Simulation summary

Ge3Si3Sn2 in Cm by GFN1-xTB (tight binding) -> formation energy referenced to the Cm phases of Ge3Si5 and Ge3Sn5 -14.60 meV atom⁻¹
Ge3Sn3Si2 in Cm by PBEsol -> formation energy referenced to the Cm phases of Ge3Si5 and Ge3Sn5 60.40 meV atom⁻¹